{"compound": "half-Heusler ZrNiSn", "space_group": "F-43m", "system": "(110) surface, no spin", "method": "DFT-r2SCAN", "IP [eV]": 4.16}
{"compound": "tetragonal Ba4Hf3S10", "space_group": "I4/mmm", "system": "(001) surface plane", "method": "r2SCAN+rVV10", "IP [eV]": 4.46}